formula & symmetry & functional & remark & result \\
\hline
CuMgSc4 & P4/mmm & r²SCAN & metallic, and in good metals electrons carry most of the heat & B/G ratio 1.69; P-wave velocity V_P 5.63 km/s; shear sound velocity 3.24 km/s; v_m 3.59 km/s; Debye temperature 383 K; glass limit of κ_lat 0.86 W/mK \\
MoCu2CsBr8 & C2/m & r²SCAN+U+rVV10 & - & calculated electronic band gap 0.00 eV \\